Computed values

1. hydroxylated wurtzite ZnO(0001), with 5.6 bridging OH per nm², surface O atom (bonded to H and 2 Zn; accepting an H bond from O; 0.2 Å above the adsorbate-free surface's top heavy atom; one of 2 alike) beside reacted GaEt3 (split into C4H10Ga (on O) and C2H5 (on Zn)), coverage 0.92 per nm²: PBEsol ΔSCF on r2SCAN+rVV10 geometries (remark: its lab check passed, but had no case like this; the slab has an unscreened polarization field; the slab's own field lowers the top's lines by roughly 0.2 eV against the substrate's; other products may be lower) O 1s core ionization energy (relative to the vacuum level of the surface with no adsorbate, calibrated using one experimental peak) 534.60 eV, O 1s core-level shift with respect to the substrate line 1.07 eV
2. bare β-Ga2O3(010), surface O atom (bonded to 2 Ga, and to Al of the adsorbate; level with the adsorbate-free surface's top heavy atom) beside reacted AlMe2Cl (split into CH3AlCl (on Ga and O) and CH3 (on Ga)), coverage 0.73 per nm²: PBEsol ΔSCF on r2SCAN+rVV10 geometries (remark: its lab check passed, but had no case like this; the surface is metastable, as it has a lower form; other products may be lower) O 1s core ionization energy (relative to the vacuum level of the surface with no adsorbate, calibrated using one experimental peak) 536.84 eV, O 1s core-level shift with respect to the substrate line 0.42 eV
3. β-Si3N4(0001) (6.0 NH2/nm², 6.0 NH/nm²), O atom (in a molecule with no bond to the surface; bonded to C and Hf; O-C 1.43 Å, O-Hf 1.94 Å; one of 3 alike) of intact adsorbed Hf(OtBu)4, adsorption density 0.67 nm⁻²: PBEsol ΔSCF on r2SCAN+rVV10 geometries (remark: its lab check passed, but had no case like this) O 1s core ionization energy (relative to the vacuum level of the surface with no adsorbate, calibrated using one experimental peak) 535.74 eV
4. AlN(10-10) fully covered with Al-OH and N-H groups (one OH per top Al, one H per top N), surface O atom (bonded to H and Al, and to Si of the adsorbate; donating an H bond to O; level with the adsorbate-free surface's top heavy atom; one of 2 alike) beside intact adsorbed SiCl4, adsorption density 1.08 nm⁻²: r2SCAN ΔSCF on r2SCAN+rVV10 geometries (remark: its lab check passed, but had no case like this; the surface is metastable, as it has a lower form; at best metastable, as a reacted form is lower) O 1s core ionization energy (relative to the vacuum level of the surface with no adsorbate, calibrated using one experimental peak) 537.65 eV
5. hydroxylated anatase TiO2(001) surface (4.7 terminal OH/nm²), surface O atom (bonded to Ti; accepting an H bond from N, accepting 2 H bonds from O; 0.2 Å below the adsorbate-free surface's top heavy atom) beside reacted trimethyl(pyrrolidino)silane (turned into C7H18NSi (with H from the slab, with no bond to the surface)), adsorption density 0.78 nm⁻²: PBEsol ΔSCF on r2SCAN+rVV10 geometries (remark: its lab check passed, but had no case like this; the real surface's full reconstruction is left out; other products may be lower) O 1s core ionization energy (relative to the vacuum level of the surface with no adsorbate, calibrated using one experimental peak) 535.44 eV, O 1s core-level shift with respect to the substrate line -0.25 eV
6. α-cristobalite SiO2 (101) with silanol number αOH = 4.9 nm⁻² (single silanols), O atom (in a molecule with no bond to the surface; bonded to H and Si; accepting 2 H bonds from O, donating an H bond to O) of intact adsorbed SiMe3(OH), adsorption density 0.61 nm⁻²: r2SCAN ΔSCF on r2SCAN+rVV10 geometries (remark: its lab check passed, but had no case like this) O 1s core ionization energy (relative to the vacuum level of the surface with no adsorbate, calibrated using one experimental peak) 538.06 eV, O 1s core-level shift with respect to the substrate line 0.09 eV, O 1s core-level shift excluding final-state screening, relative to the same line of the substrate 0.02 eV, O 1s XPS shift due to final-state effects, measured from the substrate's own peak 0.07 eV
7. amorphous HfO2 with 6.7 F atoms/nm², surface O atom (bonded to 3 Hf, and to Al of the adsorbate; 3.1 Å below the adsorbate-free surface's top heavy atom) beside intact adsorbed AlMe2Cl, adsorption density 0.84 nm⁻²: PBEsol ΔSCF on r2SCAN+rVV10 geometries (remark: its lab check passed, but had no case like this; one small patch, and a learned potential made the glass; the surface is metastable, as it has a lower form) O 1s core ionization energy (relative to the vacuum level of the surface with no adsorbate, calibrated using one experimental peak) 536.70 eV, O 1s core-level shift with respect to the substrate line 0.92 eV
8. hydroxylated (0001) surface of α-Al2O3 with a bridging OH density of 15.3 nm⁻², surface O atom (bonded to H and 2 Al, and to Al of the adsorbate; 0.1 Å above the adsorbate-free surface's top heavy atom) beside the adsorbed product of the step O-H* + O-AlMe2* → (O)2AlMe* + CH4 (earlier: AlMe3 monomer binds at O-H and loses Me as CH4), adsorption density 0.73 nm⁻²: PBEsol ΔSCF on r2SCAN+rVV10 geometries (remark: its lab check passed, but had no case like this; the product may have lower forms) O 1s core ionization energy (relative to the vacuum level of the surface with no adsorbate, calibrated using one experimental peak) 537.16 eV, O 1s core-level shift with respect to the substrate line 2.82 eV
9. clean MgO(100) slab, surface O atom (bonded to 4 Mg, and to Sn of the adsorbate; 0.4 Å above the adsorbate-free surface's top heavy atom) beside intact adsorbed Sn(NMe2)4, adsorption density 0.71 nm⁻²: r2SCAN ΔSCF on r2SCAN+rVV10 geometries (remark: its lab check passed, but had no case like this) O 1s core ionization energy (relative to the vacuum level of the surface with no adsorbate, calibrated using one experimental peak) 534.11 eV, O 1s core-level shift with respect to the substrate line 0.24 eV, O 1s core-level shift excluding final-state screening, relative to the same line of the substrate 0.91 eV, O 1s XPS shift due to final-state effects, measured from the substrate's own peak -0.67 eV
10. monoclinic HfO2(010) between Pt(111) electrodes, O atom (bonded to 4 Hf at 2.09 to 2.69 Å; 2.5 Å from the defect's centre; 4.3 Å into the monoclinic HfO2(010) from the electrode's outer plane) at interstitial F (1.9 Å into the monoclinic HfO2(010) from the electrode's outer plane) in a stack: LAK ΔSCF on r2SCAN geometries (remark: atoms' shifts narrowly missed their lab check; one small model of the interface; the oxide's binding energies are probably too high) O 1s BE (vs. EF, calibrated to one measured line) 530.13 eV
11. hydroxylated hexagonal La2O3(0001) (10.0 OH/nm²), surface O atom (bonded to H and 2 La, and to Zr of the adsorbate; level with the adsorbate-free surface's top heavy atom) beside the adsorbed product of the step O-H* + O-Zr(NMe2)3* → (O)2Zr(NMe2)2* + HNMe2 (earlier: Zr(NMe2)4 binds at O-H and loses NMe2 as HNMe2), adsorption density 0.83 nm⁻²: r2SCAN ΔSCF on r2SCAN+rVV10 geometries (remark: its lab check passed, but had no case like this; one of several forms of this termination; the surface is metastable, as it has a lower form; the product may have lower forms; a little less sure, as it converged slowly) O 1s core ionization energy (relative to the vacuum level of the surface with no adsorbate, calibrated using one experimental peak) 534.78 eV
12. W(001)/o-Hf0.5Zr0.5O2/W(001) capacitor with an excess of 6.0 O/nm², O atom (bonded to 1 Zr at 2.12 Å, 2 W at 2.15 to 2.17 Å and 1 La at 2.53 Å; bonded to the added La; 1.5 Å outside the electrode's outer plane that the polarization points towards) at La on Zr's site (2.7 Å into the orthorhombic Hf0.5Zr0.5O2 from the electrode's outer plane that the polarization points towards) in a stack: LAK ΔSCF on r2SCAN geometries (remark: atoms' shifts narrowly missed their lab check; one small model of the interface; the stack has a lower, rebuilt form; includes a wider rearrangement of the stack; the oxide's binding energies are probably too high) O 1s BE (vs. EF, calibrated to one measured line) 530.59 eV
13. Ge(100)(2×1) with 0.5 ML OH and 0.5 ML H paired on each dimer, with OH confined to one side of the row, O atom (bonded to 2 Ge of the surface) of reacted O3 (split into O (on Ge) and O2 (on Ge)), adsorption density 0.78 nm⁻²: PBEsol ΔSCF on r2SCAN+rVV10 geometries (remark: other products may be lower) O 1s core ionization energy (relative to the vacuum level of the surface with no adsorbate, calibrated using one experimental peak) 535.09 eV
14. TiN(111)/Hf0.5Zr0.5O2/TiN(111) heterostructure with an orthorhombic Hf0.5Zr0.5O2 layer, added O atom (bonded to 3 Ti at 2.20 to 2.27 Å and 2 Zr at 2.23 to 2.34 Å; 1.4 Å outside the electrode's outer plane that the polarization points towards) at interstitial O (1.4 Å outside the electrode's outer plane that the polarization points towards) in a stack: PBEsol ΔSCF on r2SCAN geometries (remark: atoms' shifts narrowly missed their lab check; one small model of the interface; the stack's own moments are left out; the oxide's binding energies are probably too high) O 1s BE (vs. EF, calibrated to one measured line) 531.48 eV
15. hydroxylated rutile SnO2(110) slab, 4.7 terminal OH and 4.7 μ-OH per nm², surface O atom (bonded to 2 Sn, and to Ga of the adsorbate; 0.7 Å below the adsorbate-free surface's top heavy atom) beside the adsorbed product of the step O-H* + GaMe3 → O-GaMe2* + CH4, adsorption density 0.78 nm⁻²: r2SCAN ΔSCF on r2SCAN+rVV10 geometries (remark: its lab check passed, but had no case like this; the product may have lower forms) O 1s core ionization energy (relative to the vacuum level of the surface with no adsorbate, calibrated using one experimental peak) 536.02 eV, O 1s core-level shift with respect to the substrate line 0.02 eV, O 1s core-level shift excluding final-state screening, relative to the same line of the substrate -0.11 eV, O 1s XPS shift due to final-state effects, measured from the substrate's own peak 0.13 eV
16. amorphous InGaZnO4 surface at a coverage of 6.9 OH per nm², O atom (in C2H6AlO; bonded to H and Al; accepting an H bond from O) of the adsorbed product of the step O-AlEt2* + H2O → O-AlEt(OH)* + C2H6 (earlier: AlEt3 monomer binds at O-H and loses Et as C2H6), adsorption density 0.86 nm⁻²: HSE06 ΔSCF on r2SCAN+rVV10 geometries (remark: its lab check passed, but had no case like this; one small patch, and a learned potential made the glass; the surface is metastable, as it has a lower form; the product may have lower forms) O 1s core ionization energy (relative to the vacuum level of the surface with no adsorbate, calibrated using one experimental peak) 535.63 eV, O 1s core-level shift with respect to the substrate line 1.10 eV
17. clean NiAl(110) slab, O atom (bonded to W, and to Al of the surface) of intact adsorbed WOCl4, adsorption density 1.08 nm⁻²: r2SCAN ΔSCF on r2SCAN+rVV10 geometries (remark: its lab check passed, but had no case like this; partly dissociated, with a bond stretched by over 18%) O 1s binding energy (referenced to the Fermi level, calibrated to one measured line) 530.49 eV
18. (010)-oriented monoclinic HfO2 between two (001)-oriented TiN electrodes, O atom (bonded to 3 Hf at 1.97 to 2.78 Å; 3.0 Å from the defect's centre; 4.5 Å into the monoclinic HfO2(010) from the electrode's outer plane) at interstitial O (4.1 Å into the monoclinic HfO2(010) from the electrode's outer plane) in a stack: r2SCAN ΔSCF (remark: atoms' shifts narrowly missed their lab check; one small model of the interface; the stack has a lower, rebuilt form; includes a wider rearrangement of the stack; atoms move off their sites; the oxide's binding energies are probably too high) O 1s BE (vs. EF, calibrated to one measured line) 530.69 eV
19. GaN(0001), with OH on three in four of the top Ga atoms and H2O on the rest, surface O atom (bonded to H and Ga, and to Al of the adsorbate; donating an H bond to O; level with the adsorbate-free surface's top heavy atom; one of 2 alike) beside the adsorbed product of the step O-H* + AlMe3 → O-AlMe2* + CH4, coverage 0.95 per nm²: PBEsol ΔSCF on r2SCAN+rVV10 geometries (remark: its lab check passed, but had no case like this; the slab has an unscreened polarization field; the surface is metastable, as it has a lower form; the slab's own field lowers the top's lines by roughly 0.2 eV against the substrate's; the product may have lower forms) O 1s core ionization energy (relative to the vacuum level of the surface with no adsorbate, calibrated using one experimental peak) 536.91 eV
20. bare Si0.5Ge0.5(100), with buckled dimers (p(2×2)), O atom (bonded to 2 Si of the surface) of reacted N2O (split into N2 (with no bond to the surface) and O (on Si)), coverage 0.82 per nm²: PBEsol ΔSCF on r2SCAN+rVV10 geometries (remark: one random arrangement of the alloy; other products may be lower) O 1s core ionization energy (relative to the vacuum level of the surface with no adsorbate, calibrated using one experimental peak) 536.10 eV
21. bare W(110) surface, O atom (bonded to H and O) of intact adsorbed H2O2, adsorption density 0.88 nm⁻²: r2SCAN ΔSCF on r2SCAN+rVV10 geometries (remark: its lab check passed, but had no case like this; at best metastable, as a reacted form is lower) O 1s binding energy (referenced to the Fermi level, calibrated to one measured line) 531.11 eV
22. bare diamond(100), with symmetric dimers (2×1), O atom (bonded to C, and to C of the surface; accepting an H bond from O) of intact adsorbed acetylacetone (enol), coverage 0.99 per nm²: r2SCAN ΔSCF on r2SCAN+rVV10 geometries (remark: at best metastable, as a reacted form is lower) O 1s core ionization energy (relative to the vacuum level of the surface with no adsorbate, calibrated using one experimental peak) 537.98 eV
23. fluorinated (111) face of bixbyite-structured In2O3 carrying 3.4 bridging fluorine atoms per square nanometer, surface O atom (bonded to H and 3 In; 0.9 Å below the adsorbate-free surface's top heavy atom) beside reacted hexafluoroacetylacetone (enol) (split into C5HF6O2 (on In) and H (on O)), adsorption density 0.56 nm⁻²: PBEsol ΔSCF on r2SCAN+rVV10 geometries (remark: its lab check passed, but had no case like this; other products may be lower) O 1s core ionization energy (relative to the vacuum level of the surface with no adsorbate, calibrated using one experimental peak) 537.82 eV, O 1s core-level shift with respect to the substrate line 2.24 eV
24. GaAs(110) fully covered with Ga-OH and As-H groups (one OH per top Ga, one H per top As), surface O atom (bonded to Ga, and to In of the adsorbate; level with the adsorbate-free surface's top heavy atom) beside the adsorbed product of the step O-H* + InMe3 → O-InMe2* + CH4, adsorption density 0.74 nm⁻²: HSE06 ΔSCF on r2SCAN+rVV10 geometries (remark: its lab check passed, but had no case like this; the surface is metastable, as it has a lower form; the product may have lower forms) O 1s core ionization energy (relative to the vacuum level of the surface with no adsorbate, calibrated using one experimental peak) 533.47 eV
25. ZrO2(-111) (monoclinic, clean surface), O atom (in C9H21O3Ti; bonded to C and Ti, and to Zr of the surface; one of 2 alike) of reacted Ti(OiPr)4 (split into C9H21O3Ti (on O and Zr) and C3H7O (on Zr)), adsorption density 0.56 nm⁻²: PBEsol ΔSCF on r2SCAN+rVV10 geometries (remark: its lab check passed, but had no case like this; other products may be lower) O 1s core ionization energy (relative to the vacuum level of the surface with no adsorbate, calibrated using one experimental peak) 536.80 eV, O 1s core-level shift with respect to the substrate line 1.46 eV
26. hydroxylated (111)-oriented slab of bixbyite Y2O3 with 3.1 bridged OH groups per nm², surface O atom (bonded to 2 Y, and to Si of the adsorbate; 0.1 Å above the adsorbate-free surface's top heavy atom) beside reacted SiMe3Cl (split into C3H9Si (on O) and Cl (on Y)), adsorption density 0.52 nm⁻²: r2SCAN ΔSCF on r2SCAN+rVV10 geometries (remark: its lab check passed, but had no case like this; other products may be lower) O 1s core ionization energy (relative to the vacuum level of the surface with no adsorbate, calibrated using one experimental peak) 534.37 eV, O 1s core-level shift with respect to the substrate line 1.48 eV, O 1s core-level shift excluding final-state screening, relative to the same line of the substrate 0.74 eV, O 1s XPS shift due to final-state effects, measured from the substrate's own peak 0.74 eV
27. amorphous Al2O3 between TaN(001) electrodes with 4.8 more O per nm², O atom (bonded to 1 Si at 1.69 Å, 1 Al at 1.84 Å and 1 Ta at 2.23 Å; bonded to the added Si; 2.1 Å into the amorphous Al2O3 from the electrode's outer plane) at Si on Al's site (2.9 Å into the amorphous Al2O3 from the electrode's outer plane) in a stack: r2SCAN ΔSCF (remark: atoms' shifts narrowly missed their lab check; one small model of the interface; the stack has a lower, rebuilt form; the oxide's binding energies are probably too high) O 1s BE (vs. EF, calibrated to one measured line) 532.60 eV
28. bare Cu(111), O atom (bonded to C; one of 3 alike) of intact adsorbed Co(CO)3(NO), coverage 1.14 per nm²: PBEsol ΔSCF on r2SCAN+rVV10 geometries (remark: its lab check passed, but had no case like this) O 1s binding energy (referenced to the Fermi level, calibrated to one measured line) 532.39 eV
29. bare Pt(111) surface, O atom (bonded to O, and to 2 Pt of the surface) of intact adsorbed O2, adsorption density 0.94 nm⁻²: PBEsol ΔSCF on r2SCAN+rVV10 geometries O 1s binding energy (referenced to the Fermi level, calibrated to one measured line) 531.65 eV
30. clean Cu2O(111) slab, surface O atom (bonded to Cu, and to C and Ga of the adsorbate; 0.8 Å above the adsorbate-free surface's top heavy atom) beside reacted GaEt3 (split into C4H10Ga (on O) and C2H5CuO (with CuO from the slab, with no bond to the surface)), adsorption density 0.81 nm⁻²: r2SCAN ΔSCF on r2SCAN+rVV10 geometries (remark: its lab check passed, but had no case like this; another termination may be more stable; the surface is metastable, as it has a lower form; includes a rearrangement of the slab; other products may be lower) O 1s core ionization energy (relative to the vacuum level of the surface with no adsorbate, calibrated using one experimental peak) 536.10 eV, O 1s core-level shift with respect to the substrate line 0.37 eV, O 1s core-level shift excluding final-state screening, relative to the same line of the substrate -0.69 eV, O 1s XPS shift due to final-state effects, measured from the substrate's own peak 1.06 eV